Within DFT (PBEsol), ordered Zr$_{0.375}$Ti$_{0.625}$Si [Pm] is found to have a N(E) within ~0.4 eV of E$_{F}$ of 0.377 states/eV per atom.